DFT results

rutile germania (P4_2/mnm, #136), +1.6% uniaxial strain along [100], other dimensions held; WC; lowest optical-branch frequency at the BZ center (negative for an imaginary mode) 117.4 1/cm
CdSTe4 (Pmn2_1, #31); MACE-MPA-0 (machine-learned potential); lowest optical-branch frequency at the BZ center (negative for an imaginary mode) -39.13 1/cm
Cd5Zn3S8 (Cm, #8); MACE-MPA-0+D3(BJ) (machine-learned potential); lowest optical-branch frequency at the BZ center (negative for an imaginary mode) 32.82 1/cm
fluorite-type cobalt disilicide, -0.5% uniaxial strain along [111]; DFT (LDA); lowest optical-branch frequency at the BZ center (negative for an imaginary mode) 351.0 1/cm
SbMnO3 (P6_3/mmc, #194); SevenNet-l3i5 (machine-learned potential); lowest optical-branch frequency at the BZ center (negative for an imaginary mode) -122.2 1/cm
D019 Ti3Ga, +1.5% biaxial strain in the (0001) plane; PET-OMat-S (machine-learned potential); lowest optical-branch frequency at the BZ center (negative for an imaginary mode) 127.8 1/cm
Sc4InAlN6 (C2/m, #12); DFT-PBE; lowest optical-branch frequency at the BZ center (negative for an imaginary mode) 126.2 1/cm
MoSb (P-6m2, #187); DFT-r2SCAN; lowest optical-branch frequency at the BZ center (negative for an imaginary mode) 236.4 1/cm